Simulation summary

| Crystal | Space group | Method | Mean atomic volume [Å^3/atom] |
|---|---|---|---|
| Hf₃Te₂ | I4/mmm | vdW-DF3-opt2 | 24.4 |
| Zr8Ge7TcO32 | C2 | DFT-r2SCAN | 10.6 |